DFT results

| compound | case | method | remark | net Bader charge on the adsorbate [e] | work function change on adsorption [eV] | highest harmonic wavenumber of the adsorbate [cm-1] |
|---|---|---|---|---|---|---|
| AlH(CH3)* on Al/Sc-terminated Al3Sc(111) precovered with 4.3 N(CH3)2/nm² | 1.16 nm² cell | rev-vdW-DF2 | the layer rearranges into a higher form than its reference, and a lower one may exist | 0.84 | -0.08 | 2992 |